## a 5-atom Re cluster on monolayer MoS2, unreacted with the surface
rev-vdW-DF2 results
remark: the same calculation in r2SCAN+rVV10 missed its lab check
energy of the heaped or upright form less the flat-lying form: -2.30 eV

## a 5-atom Bi cluster on β-Si3N4(10-10) with 4.5 NH2 and 4.5 NH per nm², unreacted with the surface
r²SCAN+rVV10 results
remark: this method missed its lab check
energy of the heaped or upright form less the flat-lying form: -1.25 eV